interstitial H in amorphous In-Ga-Zn oxide (In:Ga:Zn = 3:2:1), mean over sites by HSE06 (relaxed in HSE06) + transition-state theory with r2SCAN prefactors (remark: a learned potential made the glass; not checked against measurements; in r2SCAN it would probably ionise first at some sites) => base-10 logarithm of the transition-state-theory rate (per second) of the lowest-barrier H hop between metal neighbors, q = -1, 100 °C 2.7
α-cristobalite SiO2(101) with a single-silanol density of 4.9 nm⁻², reaction O-AlMe(OiPr)* + NH2 → O-Al(OiPr)(CH2)* + NH3 (hydrogen abstraction by a radical; following O-H* + AlMe2(OiPr) → O-AlMe(OiPr)* + CH4; the grafted Al is bonded to one O and one OH of the surface), 1.63 nm² cell by transition-state theory on rev-vdW-DF2//r2SCAN+rVV10 (remark: not checked against measurements; a higher saddle may lie on the way; a lower path may exist; depends by tenths of an eV on whether the radical is hydrogen-bonded; depends on whether the radical takes a hydrogen bond) => common logarithm of the rate coefficient in s⁻¹ for reaction from the adsorbed state at T = 100 °C 5.4, common logarithm of the rate coefficient in s⁻¹ for reaction from the adsorbed state at T = 200 °C 7.2